Simulation summary

According to DFT-PBEsol, hexagonal BeNaN [P6₃/mmc] has a GH of 80.10 GPa, a Young's modulus E in the Hill approximation of 190.6 GPa, an elastic constant C11 of 321.7 GPa, an elastic constant C12 of 73.38 GPa and an elastic constant C13 of 14.11 GPa.
According to PET-MAD-S 1.6 (machine-learned potential), hexagonal CuLaSb [P6̄m2] has a GH of 35.58 GPa, a Young's modulus E in the Hill approximation of 91.65 GPa, a Poisson's ratio (Hill) of 0.288, a longitudinal wave speed cL in a polycrystal of 4.056 km/s, a shear sound speed (polycrystalline) of 2.213 km/s and a θD from elastic constants of 252.3 K.
According to PET-OMat-S (machine-learned potential), tetragonal Cu₂CaSrSi₂ [P4mm] has a GH of 33.28 GPa, a Young's modulus E in the Hill approximation of 81.80 GPa, an elastic constant C11 of 116.6 GPa, an elastic constant C12 of 12.83 GPa, an elastic constant C13 of 35.79 GPa and an elastic constant C33 of 60.82 GPa.
According to PET-MAD-S 1.6 (machine-learned potential), tetragonal ZnMgGeSe₄ [I4̄] has a GH of 17.97 GPa, a Young's modulus E in the Hill approximation of 45.92 GPa, an elastic constant C11 of 52.00 GPa, an elastic constant C12 of 18.30 GPa, an elastic constant C13 of 30.62 GPa and an elastic constant C33 of 47.91 GPa.
According to PET-OMat-S (machine-learned potential), rhombohedral Ba₂PBr [R3̄m] has a GH of 14.63 GPa, a Young's modulus E in the Hill approximation of 36.73 GPa, an elastic constant C11 of 49.56 GPa, an elastic constant C12 of 14.93 GPa, an elastic constant C13 of 15.33 GPa and an elastic constant C33 of 36.55 GPa.
According to SevenNet-l3i5 (machine-learned potential), orthorhombic Ti₂ZrC [Cmmm] has a GH of 28.33 GPa, a Young's modulus E in the Hill approximation of 77.10 GPa, a Poisson's ratio (Hill) of 0.361, a longitudinal wave speed cL in a polycrystal of 5.005 km/s, a shear sound speed (polycrystalline) of 2.335 km/s and a θD from elastic constants of 311.3 K.
At the DFT-PBEsol level, tetragonal NbAlSr₂O₆ [P4/mmm] shows a GH of 114.0 GPa, a Young's modulus E in the Hill approximation of 281.4 GPa, a Poisson's ratio (Hill) of 0.235, a longitudinal wave speed cL in a polycrystal of 7.773 km/s and a shear sound speed (polycrystalline) of 4.577 km/s.
According to SevenNet-l3i5+D3(BJ) (machine-learned potential), rhombohedral TaLaCa₂O₆ [R3̄] has a GH of 57.66 GPa, a Young's modulus E in the Hill approximation of 149.8 GPa, an elastic constant C11 of 230.8 GPa, an elastic constant C12 of 108.8 GPa, an elastic constant C13 of 71.30 GPa and an elastic constant C33 of 174.8 GPa.
At the DFT-PBEsol level, zinc-blende InP [F-43m] shows a GH of 31.88 GPa, a Young's modulus E in the Hill approximation of 82.34 GPa, an elastic constant C11 of 92.81 GPa, an elastic constant C12 of 52.32 GPa, an elastic constant C44 of 43.22 GPa and a Poisson's ratio (Hill) of 0.291. Experiment gives it a shear modulus of 34 GPa, a Young's modulus of 89 GPa, a C11 of 102.2 GPa (zinc blende, 300 K), a C12 of 57.6 GPa (single crystal, 298 K), a C44 of 46 GPa (single crystal, 298 K) and a Poisson's ratio of 0.36.
At the MACE-MPA-0 (machine-learned potential) level, MgNi2Al [P4/mmm] shows a GH of 52.24 GPa, a Young's modulus E in the Hill approximation of 135.6 GPa, an elastic constant C11 of 152.4 GPa, an elastic constant C12 of 91.94 GPa, an elastic constant C13 of 96.54 GPa and an elastic constant C33 of 134.8 GPa.
At the DFT-r2SCAN level, monoclinic GaCuO₂ [C2/m] shows a GH of 65.92 GPa, a Young's modulus E in the Hill approximation of 175.6 GPa, a Poisson's ratio (Hill) of 0.332, a longitudinal wave speed cL in a polycrystal of 6.478 km/s, a shear sound speed (polycrystalline) of 3.247 km/s and a θD from elastic constants of 487.9 K.
At the PET-OMAD-S (machine-learned potential) level, cubic RhTiAs [F4̄3m] shows a GH of 56.09 GPa, a Young's modulus E in the Hill approximation of 152.0 GPa, an elastic constant C11 of 225.7 GPa, an elastic constant C12 of 149.0 GPa, an elastic constant C44 of 72.38 GPa and a Poisson's ratio (Hill) of 0.355.